{"compound": "zincite (OZn)", "system": "V_{Zn}-mediated Ca_{Zn} diffusion, path: the lowest for long-range travel within one plane, charge -2", "method": "r²SCAN", "remark": "a rival form or path lies close; it may have changed its form; not checked against measurements", "Em at -2% biaxial (001) in-plane strain [eV]": 0.944}
{"compound": "OH⁻-induced splitting of Ga(OH)2(H2O)-NHGa(OH)2(H2O) (GaN model cluster) at its Ga–N bond under aqueous conditions", "system": "extra explicit H2O: 3, etchant: 1 mol/L, reaction type: hydrolysis", "method": "PBE0-D3(BJ)/SMD//B3LYP-D4", "remark": "this method missed its lab check; includes the metal's uptake of water; the metal may hold too few waters; forms with a further bridge, which can be much lower, were left out", "Gibbs free energy of the reactant complex relative to the separated reactants at 25 °C [kJ/mol]": -54.1, "Gibbs energy of the activated complex for gallium–nitrogen bond rupture minus that of the isolated reactants at 25 °C [kJ/mol]": 11.5, "Gibbs free energy change from the separated reactants to the product complex at 25 °C [kJ/mol]": -58.6}
{"compound": "amorphous In2O3 (a-In2O3)", "system": "In atom (bonded to 6 O; 3.79 Å from the defect) at an O vacancy (charge 0; the missing O was bonded to 4 In; nearest metals In at 1.6 Å, In at 1.8 Å, In at 2.4 Å, In at 2.5 Å and In at 3.7 Å)", "method": "LAK on r2SCAN geometries", "remark": "such values missed their lab check, which had only other elements; a learned potential made the glass", "¹¹⁵In NQCC (C_Q) [MHz]": 150}
{"compound": "a free-standing (011) film of 8 cation layers cut from polar orthorhombic (Pca21) Hf0.5Zr0.5O2", "system": "polar axis c, Hf and Zr in alternate planes, with 2 H2O taken up on each face and 1 × (H⁺ taken off on the positive face and H⁺ added on the negative face) per 37 Å² cell", "method": "r2SCAN+rVV10", "remark": "not checked against measurements", "mean cation–O bond length for 3-coordinate O on the negatively polarized surface [Å]": 2.09, "mean atoms-in-molecules (AIM) charge per O atom bonded to 3 cations at the negative (P−) polar face [e]": -1.30, "mean bond distance of OH with 1 neighboring cation at the surface with negative polarization charge [Å]": 2.08, "mean Bader charge of OH ligands bound to 1 cation on the face at the negative end of the polarization [e]": -0.69, "mean bond length ⟨d⟩ between OH and its 2 cation neighbours on the face with negative bound charge [Å]": 2.25, "avg. Bader partial charge of OH (bound to 2 cations, negative polar surface) [e]": -0.72}
{"compound": "bare monoclinic HfO2(-111)", "system": "C atom (bonded to 2 H, N and C, and to Hf of the surface) of intact adsorbed Hf(NEtMe)4, coverage 0.76 per nm²", "method": "r2SCAN ΔSCF on r2SCAN+rVV10 geometries", "remark": "not checked against measurements", "C 1s core-level shift with respect to C bound to 2 H, N and C in gaseous TEMAH [eV]": 0.07, "initial-state part of the C 1s shift (relative to C bonded to 2 H, N and C in gaseous Hf(NEtMe)4) [eV]": 1.49, "final-state (screening) part of the C 1s shift (relative to C bonded to 2 H, N and C in gaseous Hf(NEtMe)4) [eV]": -1.42}
{"compound": "RuAl(110) (clean surface)", "system": "Cl atom (bonded to P, and to Ru of the surface) of intact adsorbed PCl3, at a coverage of 1.00/nm²", "method": "RPBE ΔSCF on r2SCAN+rVV10 geometries", "remark": "not checked against measurements; at best metastable, as a reacted form is lower", "Cl 2p3/2 binding energy shift relative to Cl bonded to P in gas-phase PCl3 (work function of the adsorbate-free surface added) [eV]": -2.90}
{"compound": "beta-Ga2O3", "system": "vacancy–H complex (V_{O}–H_{i}), at the O site with 3 Ga neighbors (average distance 1.91 Å), spin moment 1 μB in the +2 charge state and 0 μB in the +1 charge state, with the +2 charge state in a metastable structure", "method": "DD-r2SCAN", "remark": "one charge is never the lowest (negative U); the pair isn't bound at some charges; such values missed their lab check", "vertical luminescence energy for conduction-band electron capture, initial defect charge +2 [eV]": 3.34}
{"compound": "clean surface of InGaZnO4 in the amorphous phase", "system": "surface Ga atom (bonded to 3 O, and to C of the adsorbate; 0.8 Å below the adsorbate-free surface's top heavy atom) beside the adsorbed product of the step AlMe2* → AlMe* + Me* (earlier: AlMe3 monomer dissociates at its bond to Me), at a coverage of 0.86/nm²", "method": "HSE06 ΔSCF on r2SCAN+rVV10 geometries", "remark": "its lab check passed, but had no case like this; one small patch, and a learned potential made the glass; its calibration, in a metal, may not carry over; the product may have lower forms", "gallium 2p3/2 ionisation energy referred to the adsorbate-free surface's vacuum level after calibration against a single measured line [eV]": 1123.14}
{"compound": "polar Pca2₁ phase of Hf0.5Zr0.5O2 with 12.5 cat.% In and 12.5 cat.% Nb", "system": "0 GPa, Hf12Zr12In4Nb4O64 quasirandom supercell, single configuration", "method": "GGA-PBEsol", "remark": "not checked against measurements", "unit-cell parameter a [Å]": 5.251, "lattice constant b [Å]": 5.022, "c [Å]": 5.060}
{"compound": "gas-phase reaction Al(CH3CH(CH3)O)(CH3)2 + SiH(NH2)3 → AlH(CH3)2 + Si(NH2)3(OCH(CH3)2)", "system": "second reactant: a molecular model of a hydride on nitride; surface modeled: silicon nitride", "method": "PW6B95-D3(BJ)//ωB97X-D3(BJ)", "remark": "not checked against measurements; the saddle lies below the separated products", "enthalpy of activation at 298 K (singlet pathway, from separated reactants) [kJ/mol]": -17.6}
{"compound": "gaseous Si(vinyl)Cl", "system": "name: chloro(vinyl)silicon", "method": "B2GP-PLYP-D3(BJ)//ωB97X-D3(BJ)", "remark": "not checked against measurements", "vertical ionization potential [eV]": 8.88, "adiabatic ionization potential [eV]": 8.42, "vertical electron affinity (VEA) [eV]": 0.77, "EA_adiab [eV]": 1.06, "VDE (anion) [eV]": 1.21}
{"compound": "BaAu", "space_group": "Pnma", "system": "r2SCAN structure, axes b < c < a", "method": "r²SCAN", "G/A (ballistic) across (001) [×10¹⁵ S/m²]": 0.266, "G/A (ballistic) across (100) [×10¹⁵ S/m²]": 0.262, "G/A (ballistic) across (010) [×10¹⁵ S/m²]": 0.339, "G/A (ballistic) across (110) [×10¹⁵ S/m²]": 0.321, "G/A (ballistic) across (101) [×10¹⁵ S/m²]": 0.270, "G/A (ballistic) across (011) [×10¹⁵ S/m²]": 0.311}
{"compound": "SiClI on Ni/Si-terminated NiSi(111)", "method": "r2SCAN+rVV10//rev-vdW-DF2", "remark": "the same calculation in rev-vdW-DF2 missed its lab check; the surface itself rearranges; a bond is so stretched that an adsorbate may be little more than its pieces; some starts fell apart, so it may be short-lived", "energy of formation from HCl(g), SiH4(g), HI(g) and H2(g) [eV]": -3.08}
{"compound": "zinc-blende BP", "system": "B-site Ti, defect charge +1, Ti in a relaxed off-site position, scattering by free carriers excluded, 1e20 defects per cm³, at 300 K within the RTA", "method": "HSE06 (partly with r2SCAN force constants) + T-matrix and Boltzmann transport", "remark": "the same calculation in r2SCAN missed its lab check on dopants that give free carriers; from a small supercell, whose images affect the defect strongly", "frequency at which the cumulative κL reaches 50% of its total [THz]": 2.7, "phonon mean free path (MFP) at which cumulative κ reaches 50% of the total [nm]": 970}
{"compound": "HfO2:Gd,F (P21/c monoclinic) with 3.12% cation-site Gd and 1.56% anion-site F", "system": "0 GPa, Hf31GdO63F quasirandom supercell, single configuration", "method": "r2SCAN+rVV10", "mean Bader net atomic charge on gadolinium [e]": 2.21, "mean Bader net atomic charge on hafnium [e]": 2.72, "mean Bader net atomic charge on oxygen [e]": -1.36, "mean Bader net atomic charge on fluorine [e]": -0.80}
{"compound": "M-phase (P21/c) ZrO2 (010) film with 6 layers of metal ions and vacuum on both sides", "system": "pristine surfaces, ε_biaxial = +1.5%", "method": "r2SCAN+rVV10", "remark": "not checked against measurements; the k-mesh can miss a band edge", "mean IE of the two faces [eV]": 8.04, "E_vac − E_CBM averaged over both faces [eV]": 4.09, "computed band gap (counting any surface states) [eV]": 3.95}